Calculated properties

At the r2SCAN level, monoclinic Ca$_6$Ge$_2$N (#14) shows a quadrupole coupling size (N) of 0.289 MHz and a highest NQR line (N) of 0.273 MHz.
According to r²SCAN+rVV10, CsRb2InAs2 (Ibam) has a quadrupole coupling size (Rb) of 21.9 MHz, a highest NQR line (Rb) of 11.5 MHz, a field gradient Vzz (In) of -1.03 ×10²¹ V/m², a field gradient's asymmetry (In) of 0.89, a quadrupole coupling size (In) of 19.3 MHz and a highest NQR line (In) of 3.00 MHz.